Computed values

[DFT-PBEsol] ScIn2GaN4 [Pmm2]: cell volume per atom = 11.5 Å³/atom